Calculated properties

monoclinic ZrO2, pair made of substitutional N on the O site and substitutional N on the O site, charge +2, at a 3-fold site of O, C1 symmetry by r²SCAN (remark: the ground state's spin is unsure) -> bond length r(N–N) in the defect center 1.259 angstrom, total magnetic moment (spin contribution) 2 μB